Calculated properties

Within harmonic transition-state theory on RPBE//rev-vdW-DF2, the reaction MoO2Br2* → MoOBr2* + O* on Mo(110) precovered with 10.7 O per nm² (1.12 nm² cell) (remark: the layer has a lower arrangement that the search missed; the saddle has no imaginary mode on a rigid slab; the layer rearranges into a higher form than its reference, and a lower one may exist; an earlier saddle may be higher; may be too fast, as any rise to the separated fragments isn't counted) is found to have a log₁₀ of the reaction probability per gas-surface collision at 300 °C, without blocking by the layer of -7.6. the reaction Ru(EtCp)2* → Ru(cyclo[C(CHCH3)CHCHCHCH])(EtCp)* + H* on Ru(0001) precovered with 1.3 (EtCp) per nm² (periodic surface cell of 1.59 square nanometres) was studied in harmonic transition-state theory on rev-vdW-DF2 (remark: this method missed its lab check on clean surfaces' barriers; any barrier to entering the layer is left out; may be too fast, as any rise to the separated fragments isn't counted), where its log₁₀ of the reaction probability per gas-surface collision at 300 °C, without blocking by the layer equals 0.0.